Computed values

crystal & symmetry & system & method & result \\
\hline
titanium silicide (Ti$_9$Si$_7$) & I$\bar{4}$2m, tetragonal & spin-orbit: if heavy & phonons alone in r²SCAN, at 300 K & intrinsic (phonon-limited) resistivity ρ$_e$-ph at T = 300 K (r²SCAN plus SOC correction, if any) 57.10 μΩ-cm; electron mean free path λ at 300 K (r2SCAN, with any SOC correction) 5.8 nm \\
yttrium bismuth telluride (Y$_2$BiTe$_2$) & P4/nmm, tetragonal & spin-orbit: if heavy & the Boltzmann equation for a metal (on r²SCAN's electron-phonon coupling, with PBEsol's spin-orbit correction) & intrinsic (phonon-limited) resistivity ρ$_e$-ph at T = 300 K (r²SCAN plus SOC correction, if any) 26.94 μΩ-cm; phonon contribution to the resistivity at T = 300 K along the best-conducting axis 18.02 μΩ-cm; maximum-to-minimum directional resistivity ratio 150.85; electron mean free path λ at 300 K (r2SCAN, with any SOC correction) 12.8 nm; electron transport relaxation time τ$_{tr}$ at 300 K (Drude model, r2SCAN, incl. any SOC correction) 12.5 fs; electrical resistivity of a square nanowire 8 nm wide at 300 K (r2SCAN, with any SOC correction) 46.5 μΩ-cm \\
Ca3MgPd3 & Cmcm & spin-orbit: if heavy & phonons alone in r²SCAN, at 300 K & intrinsic (phonon-limited) resistivity ρ$_e$-ph at T = 300 K (r²SCAN plus SOC correction, if any) 12.16 μΩ-cm; electron mean free path λ at 300 K (r2SCAN, with any SOC correction) 18.7 nm \\
Zr$_2$AsP & P6$_3$/mmc, hexagonal & spin-orbit: if heavy & phonons alone in r²SCAN, at 300 K & intrinsic (phonon-limited) resistivity ρ$_e$-ph at T = 300 K (r²SCAN plus SOC correction, if any) 26.16 μΩ-cm; electron mean free path λ at 300 K (r2SCAN, with any SOC correction) 11.9 nm \\
Cu3Al & I4/mmm & spin-orbit: if heavy & phonons alone in r²SCAN, at 300 K & intrinsic (phonon-limited) resistivity ρ$_e$-ph at T = 300 K (r²SCAN plus SOC correction, if any) 4.31 μΩ-cm; electron mean free path λ at 300 K (r2SCAN, with any SOC correction) 17.9 nm \\
KSc$_4$B$_4$O$_2$N & P$\bar{3}$m1, trigonal & spin-orbit: if heavy & phonons alone in r²SCAN, at 300 K & intrinsic (phonon-limited) resistivity ρ$_e$-ph at T = 300 K (r²SCAN plus SOC correction, if any) 74.17 μΩ-cm; electron mean free path λ at 300 K (r2SCAN, with any SOC correction) 4.5 nm \\
zirconium silicide (Zr$_2$Si) & I4/mcm, tetragonal & spin-orbit: if heavy & phonons alone in r²SCAN, at 300 K & intrinsic (phonon-limited) resistivity ρ$_e$-ph at T = 300 K (r²SCAN plus SOC correction, if any) 20.46 μΩ-cm; electron mean free path λ at 300 K (r2SCAN, with any SOC correction) 9.9 nm \\
Sc2SbTe & Pmma & spin-orbit: if heavy & the Boltzmann equation for a metal (on r²SCAN's electron-phonon coupling, with PBEsol's spin-orbit correction) & intrinsic (phonon-limited) resistivity ρ$_e$-ph at T = 300 K (r²SCAN plus SOC correction, if any) 24.58 μΩ-cm; phonon contribution to the resistivity at T = 300 K along the best-conducting axis 17.26 μΩ-cm; maximum-to-minimum directional resistivity ratio 1.91; electron mean free path λ at 300 K (r2SCAN, with any SOC correction) 9.8 nm; electron transport relaxation time τ$_{tr}$ at 300 K (Drude model, r2SCAN, incl. any SOC correction) 20.7 fs; electrical resistivity of a square nanowire 8 nm wide at 300 K (r2SCAN, with any SOC correction) 31.9 μΩ-cm \\